Formula & Space group & System & Method & Remark & Result & lab value \\
\hline
ordered Hf0.5Zr0.5VSe4 & C2/m & - & r²SCAN & doubtful: it includes the strain energy of another functional's geometry & energy of formation -1.15 eV/atom & - \\
silica & C2/m & Si-site P (site 1 of 3), substitution level 1/12 & AM05 & - & net spin moment of the cell 1 μB; largest spin moment on one atom 0.428 μB & - \\
F4 Ge1 Mg1 & P1 & two-dimensional (2D) nanosheet, 1-layer slab & HSEsol & doubtful & mean electron mass 1.62 m_e & - \\
YBi2Cu3O6 & C2/m & - & r²SCAN & - & energy of formation -1.50 eV/atom & - \\
orthorhombic SiSe2 & Ibam & In substituting for Si, 1 in 16 & HSE06+D3(BJ) & - & calculated widest gap near the Fermi level 2.451 eV; calculated gap between filled and empty levels 0.000 eV & undoped SiSe2 (phase not stated): band gap = 2.4 eV \\
antimony oxysulfide (110) & Cmc2_1 & 11.1 Å thick & HSE06 & - & calculated smallest direct gap 2.252 eV & - \\
Nb1 W1 & - & film, in (111) orientation,, approximately 7 Å thick, with Ta on the outermost Nb sites & LDA & - & density of states within about 0.2 eV of the Fermi level 1.264 states/eV per atom & - \\
Sr2LuBiO6 & C2/m & Cd substituting for Lu, 1 in 4 & optPBE-vdW & doubtful: the moment doesn't fit the electron count, so bands are partly filled on this k-mesh & calculated widest gap near the Fermi level 1.730 eV; calculated gap between filled and empty levels 0.000 eV & - \\